Calculated properties

Si(110) surface with all other sites capped by H, band of the bend of SiH bonded to Ge and two Si (2 modes per cell) at the reacting site after the step Cl* + H* → HCl(g) (at two bonded surface atoms (Ge-Cl and Ge-H)), 1.3 nm² cell
functional: r²SCAN+rVV10
remark: the product may have lower forms
harmonic wavenumber of the band's lowest mode: 609 cm-1
harmonic wavenumber of the band's highest mode: 642 cm-1